DFT results

| formula | case | theory | remark | mean optical permittivity |
|---|---|---|---|---|
| chromium-doped HfO2 in the polar Pca2_1 phase, Cr on 6.25% of cation sites with compensating V_O on 1.56% of O sites | fully relaxed, single Hf30Cr2O63 SQS | r²SCAN+rVV10 | not checked against measurements | 4.78 |
| monoclinic P21/c Hf0.5Zr0.5O2 with 18.8% cation-site Er doping and 4.69% of O sites vacant for charge compensation | fully relaxed, single Hf13Zr13Er6O61 SQS | LDA | not checked against measurements | 4.90 |
| polar orthorhombic (Pca21) HfO2 with Al on 12.5% of the cation sites and Ta on 12.5% of the cation sites | stress-free, one quasi-random Hf24Al4Ta4O64 cell | r²SCAN+rVV10 | not checked against measurements | 4.66 |
| yttrium and fluorine co-doped monoclinic Hf0.5Zr0.5O2 (P21/c) with cation-site and anion-site dopant fractions of 6.25% and 3.12% respectively | fully relaxed, single Hf15Zr15Y2O62F2 SQS | r²SCAN | not checked against measurements | 4.58 |
| polar orthorhombic (Pca21) Hf0.5Zr0.5O2 with Sm on 18.8% of the cation sites and compensating vacancies on 4.69% of the O sites | stress-free, one quasi-random Hf13Zr13Sm6O61 cell | PBEsol | not checked against measurements; the polar phase is strongly distorted; a more distorted form of the stress-free polar phase is lower | 5.12 |
| Hf0.5Zr0.5O2 in the polar orthorhombic Pca2_1 structure with La replacing 3.12% and Al replacing 3.12% of the cations, charge-balanced by vacancies on 1.56% of the O sites | fully relaxed, single Hf15Zr15LaAlO63 SQS | r²SCAN+rVV10 | not checked against measurements | 4.86 |
| monoclinic (P21/c) HfO2 with Zr on 75% of cation sites, the dopants filling adjacent cation planes in turn, normal to the polar phase's b axis | no applied stress or strain, modeled with a Zr24Hf8O64 cell | LDA | not checked against measurements | 5.22 |
| gadolinium and tantalum co-doped HfO2, monoclinic P21/c polymorph, 3.12% and 3.12% of cation sites respectively | fully relaxed, single Hf30GdTaO64 SQS | PBEsol | not checked against measurements | 4.98 |
| Ga-doped tetragonal (P42/nmc) ZrO2 with Ga on 12.5% of cation sites and compensating vacancies on 3.12% of O sites | in-plane lattice fixed to the polar phase's (001) plane at 0% biaxial strain, most stable orientation of this phase, one Zr28Ga4O62 special quasirandom structure | PBEsol | not checked against measurements; the tetragonal cell is distorted, and is tetragonal only on average | 5.35 |
| cation-codoped polar orthorhombic HfO2 containing Ca (6.25% of cation sites) and Mo (6.25% of cation sites) | fully relaxed, single Hf28Ca2Mo2O64 SQS | HSE06 | not checked against measurements | 4.53 |
| Y-doped tetragonal (P42/nmc) ZrO2 with Y on 6.25% of cation sites and compensating vacancies on 1.56% of O sites | in-plane lattice fixed to the polar phase's (111) plane at -1% biaxial strain, most stable orientation of this phase, one Zr30Y2O63 special quasirandom structure | r²SCAN | not checked against measurements | 5.01 |
| gallium-doped Hf0.5Zr0.5O2 in the polar Pca2_1 phase, Ga on 18.8% of cation sites with compensating V_O on 4.69% of O sites | fully relaxed, single Hf13Zr13Ga6O61 SQS | LDA | not checked against measurements | 5.11 |